Simulation summary

We ran DFT-r2SCAN on O at the Σ13 (510)[001] symmetric tilt grain boundary in fcc Cu (one solute atom per 0.98 nm²) (remark: not checked against measurements) and found that its EFS^seg (interstitial site in bulk Cu, solute unmoved by the cleavage, negative = binding) is -2.23 eV.